formula & symmetry & case & experiment & method & result \\
\hline
ordered Mg$_{0.25}$Cd$_{0.5}$Zn$_{0.25}$Te & #121 & - & - & HSE06 hybrid DFT & calculated band gap 2.1 eV \\
lithium cadmium telluride (Li$_2$CdTe$_2$) & #156 & (11$\bar{2}$0)-oriented surface & - & r2SCAN+rVV10 & surface energy 0.5 J/m^2 \\
rhombohedral LaAlO$_3$ & #167 & - & formation enthalpy -3588 kJ/mol for La2Al2O6 (298 K) & HSE06 hybrid DFT & heat of formation -3.4 eV atom⁻¹ \\
Cd$_2$SiS$_4$ & #82 & - & - & r2SCAN+rVV10 & net magnetization 0.0 μB per atom \\
orthorhombic Ir$_{2}$PrB$_{2}$ & Fddd & (111) face & - & RPBE & DFT (RPBE) adsorption energy for N* -1.04 eV \\
SiTe$_4$O$_4$F$_{20}$ & #82 & (110)-oriented surface & - & r2SCAN+rVV10 & surface energy 0.1 J/m^2 \\
ordered Rb$_{0.5}$Na$_{0.5}$LuO$_2$ & #187 & - & - & HSE06 hybrid DFT & calculated band gap 5.2 eV \\
MgSe & P63/mmc & - & MgSe (rocksalt, Fm-3m): formation enthalpy -272.3 kJ/mol (298 K) & r2SCAN meta-GGA & heat of formation -1.5 eV atom⁻¹ \\
LiAl$_3$As$_2$Se$_2$ & #115 & - & - & r2SCAN+rVV10 & calculated band gap 2.2 eV \\
magnesium rhenium nitride (MgRe$_2$N$_4$) & #35 & - & - & r2SCAN meta-GGA & heat of formation -0.5 eV atom⁻¹ \\
cerium yttrium uranium oxide (Ce$_2$Y$_2$UO$_{10}$) & #166 & - & - & r2SCAN meta-GGA & calculated density 7.27 g cm⁻³; E$_{compound}$ − E$_{competing}$ phases 16 meV atom⁻¹; cohesive energy 7.05 eV atom⁻¹ \\
CaHg$_2$Cd$_2$O$_4$(OH)Cl & #12 & - & - & r2SCAN+rVV10 & G-modulus 14 GPa; Young modulus 37 GPa \\
KTaB$_2$O$_6$ & #31 & - & - & r2SCAN meta-GGA & calculated density 4.16 g cm⁻³; E$_{compound}$ − E$_{competing}$ phases 13 meV atom⁻¹; cohesive energy 6.59 eV atom⁻¹ \\
yttrium copper antimonide (YCuSb) & #160 & - & - & r2SCAN meta-GGA & cell volume per atom 22 Å³ per atom \\
manganese cobalt silicide (Mn$_2$CoSi) & #129 & - & - & r2SCAN meta-GGA & cell volume per atom 11 Å³ per atom \\
MnRh$_2$Ga$_2$Al$_2$ intermetallic & #166 & - & - & r2SCAN meta-GGA & heat of formation -0.7 eV atom⁻¹ \\